First-principles data

Crystal	System	Theory	Remark	Result
hydrogen-terminated Si(001)-2×1 surface	reaction Si2H6(g) + H* → SiH3* + SiH4(g) (exchange with a surface group; the molecule's Si atom gives one of its own H atoms to the leaving group, and takes the surface's) at a surface Si atom, 2.36 nm² cell	transition-state theory on RPBE//r²SCAN+rVV10	not checked against measurements	log10 of the rate in s⁻¹ per unoccupied site for gas-phase reactant at 1 Torr crossing the barrier at 400 °C -12.5; log10 of the rate in s⁻¹ per unoccupied site for gas-phase reactant at 1 Torr crossing the barrier at 600 °C -9.0; log10 of the rate in s⁻¹ per unoccupied site for gas-phase reactant at 1 Torr crossing the barrier at 800 °C -6.8; log10 of the rate in s⁻¹ per unoccupied site for gas-phase reactant at 1 Torr crossing the barrier at 1000 °C -5.2
α-cristobalite SiO2(101), θ(F) = 4.9 nm⁻²	ligand transfer F* + In(CH3)3 → CH3* + InF(CH3)2, which hands CH3 to a top Si atom (originally bonded to 3 O and 1 F), 1.63 nm² cell	transition-state theory on HSE06-D3(BJ)//r²SCAN+rVV10	r2SCAN+rVV10 missed its lab check on barriers	base-10 logarithm of the forward rate per unoccupied site in s⁻¹, from the gas at 1 Torr, 150 °C -6.9; base-10 logarithm of the forward rate per unoccupied site in s⁻¹, from the gas at 1 Torr, 250 °C -5.7; base-10 logarithm of the forward rate per unoccupied site in s⁻¹, from the gas at 1 Torr, 350 °C -4.9; log10 k_ads→TS (s⁻¹) at 150 °C, adsorbed state as reactant -0.1; log10 k_ads→TS (s⁻¹) at 250 °C, adsorbed state as reactant 2.0; log10 k_ads→TS (s⁻¹) at 350 °C, adsorbed state as reactant 3.4